According to r2SCAN+U, O13Sr5V3 (P-3, trigonal) (treated as non-magnetic) has a ΔE_f of -3.00 eV/atom.